Calculated properties

Crystal & Space group & System & Method & Result & experimental value \\
\hline
CaGa2As2 & P63/mmc & - & r²SCAN+rVV10, averaged at 300 K & average hole effective mass 0.132 m_e & - \\
B2 C3 Sc8 & R$\bar{3}$m, #166 & - & r2SCAN meta-GGA & r.m.s. velocity on the Fermi surface 2.73 10⁵ m/s; intermediate-to-minimum plasma frequency ratio 6.3 & - \\
CsSnI2Cl & Pnma & - & G0W0 from r²SCAN (with r²SCAN's spin-orbit coupling added) & theoretical direct QP gap (G₀W₀+SOC) 3.85 eV; lowest direct bandgap relative to the fundamental bandgap (one-shot GW with spin-orbit interaction) 0.09 eV & - \\
K$_{3}$Ta(O$_{2}$)$_{4}$ (potassium tetraperoxotantalate) & I$\bar{4}$2m, #121 & - & HSE06 hybrid DFT & theoretical E$_{g}$^dir 5.67 eV; theoretical E$_{g}$ (with SOC) 5.51 eV & - \\
Ba1 Li6 Pd1 & Imm2, #44 & spin polarisation off & r2SCAN meta-GGA & cell volume per atom 24.9 Å³/atom & - \\
S1 Se1 Y1 & P4/nmm, #129 & - & r²SCAN+rVV10 & energy width ΔE of the transparent range above the lowest plasmon resonance 0.00 eV; width of the energy window where the principal components of Re ε differ in sign 2.03 eV; C* value in CIELAB colour space 47; CIELAB lightness 76; colour coordinate a* 4; b* (yellowness/blueness) 47 & - \\
Ag1 Au1 Ra1 & P$\bar{6}$m2, #187 & - & isotropic Eliashberg theory in PBEsol, with spin-orbit coupling & superconducting critical temperature T$_{c}$ (isotropic Migdal–Eliashberg, SOC included) 0.0 K & - \\
InTe (indium monotelluride) & C2/m, #12 & - & r²SCAN+rVV10 & formation energy per atom -0.43 eV per atom & InTe (I4/mcm): formation enthalpy -17.2 kcal/mol (298 K) \\